Computed values

| Formula | Symmetry | System | Functional | Highest principal refractive index n_max (λ → ∞) | Oscillator energy in the single-oscillator model of refractive index dispersion [eV] |
|---|---|---|---|---|---|
| S3 Sr2 Zn1 | Pnma | gap: own | r²SCAN+rVV10, with independent particles | 2.31 | 6.3 |
| Cd1 O4 Sr3 | Cmmm | - | r²SCAN with the gap of HSE06, with independent particles | 1.94 | 8.5 |